Formula & Space group & System & Method & Remark & A_iso(¹³⁹La) [MHz] & Anisotropic ¹³⁹La hyperfine coupling constant b (A∥ = a + 2b) [MHz] \\
\hline
hexagonal La2O3 & P-3m1 & Fe on La's site, charge +2, spin 7/2, about Cs symmetry, nucleus: La with 7 O at 2.34 to 2.72 Å, 3.41 Å from the atom with the most spin, mean of 2 alike & r2SCAN on HSE06 geometries & hardly checked against measurements for such a metal; the isotropic part lacks core polarization & 4.67 & 0.64 \\